First-principles data

- ordered AlP0.6Sb0.4 (I-4m2): PBEsol (remark: doubtful) static dielectric constant κ 12.1
- Sr3Ti2RuO9 (P-3m1): MACE-MPA-0 (machine-learned potential) B0 166 GPa
- Nb2WMo2 (I4/mmm), (101) slab, film thickness 12.6 Å: PBE surface energy 3.09 J/m^2
- Mg4AsBr3Cl2 (P31m), V(Mg)^{×} center (next to 2 As and 3 Br), 30-atom host supercell: HSE06@PBE computed largest Eg near the Fermi energy 1.929 eV, computed HOMO-LUMO gap 1.929 eV, cell spin magnetic moment 2 μB, max. atomic spin moment ms 0.280 μB